Simulation summary

HCN* → CN* + H* on the N-terminated ε-TaN(10$\bar{1}$1) surface / r2SCAN+rVV10//rev-vdW-DF2 (remark: not checked against measurements) / reaction energy (each species adsorbed separately) 0.03 eV
gaseous Mo(NtBu)2(OH)2, name: bis(tert-butylimido)dihydroxomolybdenum / ωB97M-V//ωB97X-D3(BJ) (remark: not checked against measurements) / vertical ionization energy 8.55 eV / adiabatic ionization energy 7.63 eV / adiabatic electron affinity 0.86 eV / anion vertical detachment energy 1.98 eV
interstitial H near the interface of pseudomorphic Al0.5Ga0.5N on GaN(0001), 5.3 Å into the GaN from interface 1, the Ga face, (0001), of GaN against Al0.5Ga0.5N, bonded to 1 N at charge +1, bonded to 3 Ga at charge -1 / r2SCAN (remark: one site in one model; a metastable level in HSE06; the same calculation in HSE06 missed its lab check) / transition level above valence band of GaN (0/-1) 1.49 eV
α-quartz silicon dioxide, defect pair of C at the O position and an interstitial Cu atom, charge +1, spin 1, about C1 symmetry, nucleus: O with 2 Si at 1.65 to 1.66 Å and 1 Cu at 2.11 Å, 3.56 Å from the atom with the most spin / PBEsol on HSE06 geometries (remark: the ground state is unsure; the sign means little, as η is near 1) / quadrupole coupling eQVzz/h of ¹⁷O -4.37 MHz
amorphous In-Ga-Zn oxide (In:Ga:Zn = 1:3:2), Zn atom (bonded to 4 O; to 5 O without the defect; 2.04 Å from the defect) at an O vacancy (charge 0; the missing O was bonded to 1 Ga and 3 Zn; nearest metals Zn at 1.4 Å, Ga at 1.6 Å, Zn at 2.0 Å, Zn at 2.0 Å and Ga at 3.1 Å) / r2SCAN (remark: such values missed their lab check; a learned potential made the glass) / quadrupole coupling C_Q of ⁶⁷Zn 24.5 MHz / field-gradient asymmetry η 0.79
cleavage of oxygen from surface-bound HCHO, with CH$_2$ and O both staying adsorbed, on tetragonal MoSi$_2$(112) terminated by silicon / RPBE//rev-vdW-DF2 (remark: not checked against measurements) / reaction energy (each species adsorbed separately) -0.68 eV
Cl-covered Si(001)-2×1, reaction H2(g) + Cl* → H* + HCl(g) (exchange with a surface group; the two bonds swap partners) at a surface Ge atom next to Ge, 2.36 nm² cell / transition-state theory on r2SCAN+rVV10 (remark: not checked against measurements) / log10 of the rate of crossing the barrier in s⁻¹ (from the gas at 1 Torr, per free site, 400 °C) -9.3 / log10 of the rate of crossing the barrier in s⁻¹ (from the gas at 1 Torr, per free site, 600 °C) -6.2 / log10 of the rate of crossing the barrier in s⁻¹ (from the gas at 1 Torr, per free site, 800 °C) -4.2 / log10 of the rate of crossing the barrier in s⁻¹ (from the gas at 1 Torr, per free site, 1000 °C) -2.9
InGaZnO$_4$ (amorphous), O atom (bonded to 2 In and 1 Zn; 2.97 Å from the defect) at interstitial H (charge +1; as a hydroxyl; nearest metals Zn at 2.3 Å, In at 2.5 Å, In at 2.6 Å, Ga at 2.8 Å and Zn at 3.0 Å) / HSE06 on r2SCAN geometries (remark: such values missed their lab check; a learned potential made the glass) / quadrupole coupling C_Q of ¹⁷O 5.97 MHz